Computed values

r²SCAN+rVV10 gives Rb$_{3}$K$_{2}$AuSb$_{2}$ (space group R-3m) an average Bader charge of Rb of 0.72 e, an average Bader charge of K of 0.72 e, an average Bader charge of Au of -0.86 e and an average Bader charge of Sb of -1.37 e.

r²SCAN gives Ba$_{4}$Nb$_{2}$TcO$_{12}$ (space group R3m) an average Bader charge of Ba of 1.62 e, an average Bader charge of Nb of 2.78 e, an average Bader charge of Tc of 2.49 e and an average Bader charge of O of -1.21 e.

r²SCAN+U predicts that BaCu$_{4}$O$_{4}$ (space group P4/nbm) has an average Bader charge of Ba of 1.64 e, an average Bader charge of Cu of 0.72 e and an average Bader charge of O of -1.13 e.

r²SCAN predicts that Y8CTe4S3 (space group R-3m) has an average Bader charge of Y of 1.69 e, an average Bader charge of C of -2.54 e, an average Bader charge of Te of -1.42 e and an average Bader charge of S of -1.76 e.

r²SCAN+rVV10 gives C$_{18}$H$_{26}$K$_{2}$N$_{2}$O$_{4}$S$_{4}$ (space group P-1) an average Bader charge of K of 0.86 e, an average Bader charge of C of 0.05 e, an average Bader charge of O of -1.25 e, an average Bader charge of N of -1.24 e, an average Bader charge of H of 0.22 e and an average Bader charge of S of -0.24 e.

r²SCAN+rVV10 gives Gd$_{3}$MnI$_{3}$ (space group P2$_{1}$/m) an average Bader charge of Gd of 1.22 e, an average Bader charge of Mn of -1.44 e and an average Bader charge of I of -0.74 e.

r²SCAN gives MgSc$_{2}$NbN$_{4}$ (space group P2/m) an average Bader charge of Mg of 1.72 e, an average Bader charge of Sc of 1.84 e, an average Bader charge of Nb of 2.21 e and an average Bader charge of N of -1.90 e.

r²SCAN gives MgNi11 (space group C2/m) an average Bader charge of Mg of 1.59 e and an average Bader charge of Ni of -0.14 e.

r²SCAN predicts that Ba2InO3Br (space group P4/nmm) has an average Bader charge of Ba of 1.54 e, an average Bader charge of In of 1.85 e, an average Bader charge of O of -1.39 e and an average Bader charge of Br of -0.77 e.

r²SCAN gives Sr$_{2}$EuNbO$_{6}$ (space group P2$_{1}$/c) an average Bader charge of Sr of 1.62 e, an average Bader charge of Eu of 2.05 e, an average Bader charge of Nb of 2.86 e and an average Bader charge of O of -1.36 e.

r²SCAN predicts that Ba$_{3}$Pt$_{7}$Ag$_{2}$ (space group R-3m) has an average Bader charge of Ba of 1.30 e, an average Bader charge of Pt of -0.57 e and an average Bader charge of Ag of 0.06 e.

r²SCAN+rVV10 predicts that GeSi$_{2}$As$_{3}$ (space group C2/m) has an average Bader charge of Ge of 0.32 e, an average Bader charge of Si of 0.84 e and an average Bader charge of As of -0.66 e.

r²SCAN predicts that Y2GaSbO7 (space group Imma) has an average Bader charge of Y of 2.27 e, an average Bader charge of Ga of 2.02 e, an average Bader charge of Sb of 3.08 e and an average Bader charge of O of -1.38 e.

r²SCAN+rVV10 gives C$_{8}$H$_{22}$MnSi$_{2}$ (space group P-1) an average Bader charge of Mn of 1.19 e, an average Bader charge of Si of 2.92 e, an average Bader charge of C of -0.90 e and an average Bader charge of H of 0.01 e.

r²SCAN+rVV10 gives Cs$_{4}$HCl$_{2}$F (space group P2/m) an average Bader charge of Cs of 0.84 e, an average Bader charge of H of -0.76 e, an average Bader charge of Cl of -0.85 e and an average Bader charge of F of -0.89 e.

r²SCAN gives TiS$_{2}$ (space group I4/m) an average Bader charge of Ti of 1.86 e and an average Bader charge of S of -0.93 e.

r²SCAN gives K4Mg2SnGe (space group Amm2) an average Bader charge of K of 0.72 e, an average Bader charge of Mg of 1.08 e, an average Bader charge of Sn of -2.51 e and an average Bader charge of Ge of -2.55 e.

r²SCAN gives Li$_{2}$ZnN$_{2}$H$_{2}$ (space group Pbcn) an average Bader charge of Li of 0.87 e, an average Bader charge of Zn of 1.00 e, an average Bader charge of N of -1.66 e and an average Bader charge of H of 0.29 e.

r²SCAN predicts that Li3Mg2US6 (space group C2/m) has an average Bader charge of Li of 0.91 e, an average Bader charge of Mg of 1.71 e, an average Bader charge of U of 2.19 e and an average Bader charge of S of -1.39 e.

r²SCAN+rVV10 predicts that La$_{2}$AgScTe$_{5}$ (space group Cmc2$_{1}$) has an average Bader charge of Ag of -0.03 e, an average Bader charge of La of 1.72 e, an average Bader charge of Sc of 1.67 e and an average Bader charge of Te of -1.02 e.

r²SCAN+rVV10 predicts that CaZrSe$_{3}$ (space group P6$_{3}$/mmc) has an average Bader charge of Ca of 1.64 e, an average Bader charge of Zr of 1.95 e and an average Bader charge of Se of -1.20 e.

r²SCAN predicts that NiAs-type MnSe has an average Bader charge of Mn of 1.16 e and an average Bader charge of Se of -1.16 e.

r²SCAN+U gives Nb$_{2}$VO$_{6}$ (space group P4$_{2}$/mnm) an average Bader charge of Nb of 2.86 e, an average Bader charge of V of 1.71 e and an average Bader charge of O of -1.24 e.

r²SCAN gives pyrochlore Eu$_{2}$Ti$_{2}$O$_{7}$ an average Bader charge of Eu of 2.08 e, an average Bader charge of Ti of 2.38 e and an average Bader charge of O of -1.27 e.